First-principles data

vdW-DF-cx run on Sn2HfSiO6 [R3] (remark: doubtful: it includes the strain energy of another functional's geometry) finished: formation energy = -2.4 eV/atom
LDA run on BeCaSe2 [Cm] (remark: doubtful: it includes the strain energy of another functional's geometry) finished: formation energy = -1.2 eV/atom
SevenNet-l3i5 (machine-learned potential) run on Ti6CSb2 [P-62m] finished: formation energy = -0.5 eV/atom
r2SCAN run on KIrSe2 [R-3m] finished: formation energy = -0.8 eV/atom
PBEsol run on NbRh2Al3 [P4/mmm] finished: formation energy = -0.8 eV/atom
MACE-MPA-0 (machine-learned potential) run on AlCu2Sr2 [Immm] finished: formation energy = -0.2 eV/atom
optB88-vdW run on MoZrN2 [P312] finished: formation energy = -1.1 eV/atom
PBEsol run on Ag4Sr [I4/mmm] finished: formation energy = -0.1 eV/atom
rMS-RPBEl run on CaSr2BaTe4 [P2/m] finished: formation energy = -1.8 eV/atom
PBEsol run on Cu3Ni2 [R-3m] finished: formation energy = 0.0 eV/atom
HSE06 run on SnTiBa2S6 [R-3] finished: formation energy = -1.4 eV/atom
PBEsol run on NbTi5N6 [P-3m1] finished: formation energy = -1.8 eV/atom
MACE-MPA-0 (machine-learned potential) run on MoTa5 [P4/mmm] finished: formation energy = -0.1 eV/atom
r2SCAN run on In2ZnGeO6 [R-3] finished: formation energy = -1.7 eV/atom
rVV10 run on ordered HgSe0.125Te0.875 [P3m1] (remark: doubtful: it includes the strain energy of another functional's geometry) finished: formation energy = 0.0 eV/atom
r²SCAN+SOC run on NbTaMo4 [Cmmm] finished: formation energy = -0.2 eV/atom
PET-OMat-S (machine-learned potential) run on Ga5N4P [Imm2] finished: formation energy = -0.4 eV/atom
PBEsol run on In5N2PSb2 [Cm] finished: formation energy = 0.1 eV/atom
r²SCAN+rVV10 run on MgWSe4 [C2/c] finished: formation energy = -0.5 eV/atom
PBEsol run on IrTi5 [P4/mmm] finished: formation energy = -0.3 eV/atom
MACE-MPA-0 (machine-learned potential) run on MnTi3Ta2 [R-3m] finished: formation energy = 0.0 eV/atom
r²SCAN+SOC run on AlZnAgTi [F-43m] finished: formation energy = -0.1 eV/atom
PBEsol run on Tl3TeCl [C2/m] (remark: doubtful: it includes the strain energy of another functional's geometry) finished: formation energy = -0.4 eV/atom
HSE06 run on GaAg3Ca [I4mm] (remark: doubtful: it includes the strain energy of another functional's geometry) finished: formation energy = -0.2 eV/atom
LDA run on GaNaSTe [P-3m1] finished: formation energy = -0.3 eV/atom
PET-MAD-S 1.6 (machine-learned potential) run on In2Ru3Ta [P4/mmm] finished: formation energy = -0.3 eV/atom
PET-OMAD-S (machine-learned potential) run on InAgPdHf [F-43m] finished: formation energy = -0.4 eV/atom
r2SCAN run on Al4CdAs4Se [R3m] finished: formation energy = -0.6 eV/atom
AM05 run on Heusler ScPd2Sn [Fm-3m] finished: formation energy = -0.9 eV/atom
SCAN+rVV10 run on AlGa2In2As5 [I-4m2] finished: formation energy = -0.4 eV/atom
HSE06 run on Pd5MgSe [P4/mmm] (remark: doubtful: it includes the strain energy of another functional's geometry) finished: formation energy = -0.6 eV/atom
PET-OMAD-S (machine-learned potential) run on Al3In4N6As [R3m] finished: formation energy = -0.4 eV/atom